r2SCAN+D3(BJ) gives C20H8Cl4N2 in P2_1/c (P = 4 GPa) (remark: without LO-TO splitting) a highest optical phonon frequency at Γ of 3268 cm⁻¹.
MS1 predicts that Hf5SnSi2 in I4/mcm has a calculated Eg of 0.00 eV.
PET-OMAD-S (machine-learned potential) predicts that an isolated sheet of InS has an in-plane ⟨Y2D⟩ of 50.60 N/m.
DFT (LDA) predicts that Au2LiSb in P4/mmm (remark: doubtful: it relaxed to a cell whose proportions differ from the given one's by over 8%; without LO-TO splitting) has a highest optical phonon frequency at Γ of 359 cm⁻¹.
DFT-HSE06 predicts that H4SnNBr3 in R3 has a unit-cell edge length a of 7.780 angstrom, a cell length c of 12.05 angstrom, a density ρ of 2.969 g/cm^3 and an average nearest-neighbor distance ⟨dNN⟩ of 1.680 angstrom.
HSE06+D3 predicts that In4Te2SeS in R3m (+2.25% (0001) biaxial strain, out-of-plane dimension fixed) has a calculated Eg of 0.78 eV.
vdW-DF-C09 predicts that Sn2Re2Se5Te3 in P3m1 (P = 6 GPa) has a calculated Eg of 0.00 eV.
DD-RSH-CAM predicts that Rb2I3Br in C2/m has a calculated Eg of 4.25 eV.
MACE-MPA-0 (machine-learned potential) predicts that Ni7AgCuSn3 in Imm2 has an E_f of -0.08 eV per atom.
HSE06+D3 predicts that AsNS2F6 in C2/m (P = 8 GPa) has a calculated Eg of 2.69 eV.
DFT-r2SCAN gives ScIrAl in P-62m an electronic density of states near the Fermi level (within about 0.2 eV) of 0.614 states/eV per atom, a Voigt–Reuss–Hill shear modulus of 30.90 GPa, a polycrystalline Young's modulus (Hill) of 86.65 GPa, a stiffness matrix element C11 of 185.2 GPa, a stiffness matrix element C12 of 122.3 GPa and a stiffness matrix element C13 of 139.1 GPa.
DFT-HSE06 predicts that CuAlTe2 in P42/m has a volume per atom of 34.4 Å³ per atom.